Simulation summary

Compound	System	Functional	Remark	Net s spin on the atom (in its PAW sphere) [electrons]	Net p spin on the atom (in its PAW sphere) [electrons]
a-InGaZnO4	O atom (neighbours Zn at 1.93 Å (which has 4 O), Zn at 1.93 Å (4 O), Ga at 1.97 Å (5 O), In at 2.34 Å (6 O); 2.74 Å from the defect) at interstitial H (charge 0; as H on metal; nearest metals Zn at 1.8 Å, Zn at 2.3 Å, In at 3.2 Å, Ga at 3.2 Å and In at 3.3 Å)	HSE06 on r²SCAN geometries	a learned potential made the glass; the structure isn't a minimum in HSE06; this form is never the stable one in HSE06	0.002	0.039